Compound; Symmetry; System; Method; Remark; Surface energy σ [J/m^2]
TiNbRu2; P4/mmm; (110) surface, 6.5 Å film; HSE06 hybrid DFT; doubtful: it includes the strain energy of another functional's geometry; 2.57
CsMnBiCl6; P312; (11-20) surface, 10.2 Å film; HISS; doubtful: it includes the strain energy of another functional's geometry; 0.16
(010) In5P2As2Sb surface; Cm; film thickness 4.3 Å; r2SCAN meta-GGA; -; 0.47
(100) Rb2CaCl2I2 surface; I4/mmm; film thickness 5.3 Å; r2SCAN+SOC; doubtful: it includes the strain energy of another functional's geometry; 0.19
(11-20) Ti4N3 surface; R-3m; film thickness 5.9 Å; r2SCAN meta-GGA; -; 2.89
(110) Mg5Pd4Ni surface; P4/mmm; film thickness 8.5 Å; HSE06 hybrid DFT; doubtful: it includes the strain energy of another functional's geometry; 1.18
HfSbTe; Immm; (100) surface, 9.6 Å film; HSE06 hybrid DFT; doubtful: it includes the strain energy of another functional's geometry; 1.08
(100) Nb2Co2In surface; P4/mbm; film thickness 7.0 Å; r2SCAN meta-GGA; -; 2.25
(001) SrMg2Rh surface; Cmcm; film thickness 8.0 Å; r2SCAN+SOC; -; 0.79
(11-20) ZrCuAl surface; P-6m2; film thickness 8.4 Å; r2SCAN meta-GGA; -; 2.00
(100) ordered Ta0.5Nb1.5C surface; Pmn2_1; film thickness 6.1 Å; DFT (PBEsol); -; 3.52
(100) Mg2CdS2Se surface; Cmc2_1; film thickness 6.2 Å; DFT-LDA; doubtful: it includes the strain energy of another functional's geometry; 0.68
Co2PtNi2; R-3m; (10-11) surface, 4.4 Å film; DFT (PBEsol); -; 2.43
(100) ZrCo2P2 surface; I4/mmm; film thickness 7.3 Å; r2SCAN meta-GGA; doubtful: it includes the strain energy of another functional's geometry; 2.12
(10-10) PdF3 surface; P321; film thickness 10.9 Å; r2SCAN+SOC; doubtful: it includes the strain energy of another functional's geometry; 0.38
(101) CoNi4 surface; I4/m; film thickness 8.8 Å; DFT (PBEsol); -; 2.92